Calculated properties

HfIrCuAl [F-43m], vanadium incorporated on the Hf sublattice, on 1 of 8 sublattice sites by mBEEF => ΔE_sub 0.81 eV
Pd12In3Sn [P4/mmm], Pb incorporated on the In sublattice (Pb_In) (site 1 of 2), on 1 of 6 sublattice sites by SG4 => ΔE_sub 0.58 eV
ZnSnAsSb [Cc], Pb incorporated on the Sn sublattice (Pb_Sn), on 1 of 8 sublattice sites by optB86b-vdW (remark: doubtful: it includes the strain energy of another functional's geometry) => ΔE_sub 0.59 eV
RuPtNi2Al4 [P4/mmm], Cu substituting for Pt, 1 in 4 by DFT-HSE06 (remark: doubtful: it includes the strain energy of another functional's geometry) => ΔE_sub 2.11 eV
Nb2Fe3Co [R-3m], Ga substituting for Co, 1 in 4 by DFT-PBEsol => ΔE_sub -0.45 eV
In2Ga3As4Sb [F222], Hg incorporated on the In sublattice (Hg_In), on 1 of 6 sublattice sites by r2SCAN+D3(BJ) (remark: doubtful: it includes the strain energy of another functional's geometry) => ΔE_sub 0.90 eV
TiAg2Al9 [P4/mmm], Mg incorporated on the Ag sublattice (Mg_Ag), on 1 of 8 sublattice sites by DFT-PBEsol => ΔE_sub -0.15 eV
NbPtS4 [P-3m1], Br incorporated on the S sublattice (Br_S) (next to 3 Nb), on 1 of 16 sublattice sites by DFT (LDA) (remark: doubtful: it includes the strain energy of another functional's geometry) => ΔE_sub -0.39 eV
V2Rh9Al [P4/mmm], In incorporated on the Al sublattice (In_Al), on 1 of 4 sublattice sites by PET-OMAD-S (machine-learned potential) => ΔE_sub 1.40 eV
In5Al2Sb7 [Cm], Hg substituting for Al (site 1 of 2), 1 in 6 by r2SCAN+D3(BJ) => ΔE_sub 0.88 eV
Nb6O [C2/m], N substituting for O, 1 in 4 by DFT-r2SCAN => ΔE_sub 1.44 eV
Au7ZnIn2Sb2 [Fmmm], Cu incorporated on the Au sublattice (Cu_Au) (6-fold site), on 1 of 14 sublattice sites by PET-OMat-S (machine-learned potential) => ΔE_sub 0.54 eV